Computed values

- Ge2BiSb3Te8 in Cm, monoclinic: HSE06 (remark: doubtful: it includes the strain energy of another functional's geometry) energy relative to the composition-weighted average of GeSb2Te4 and GeBi2Te4 in their R3m forms 0.760 meV/atom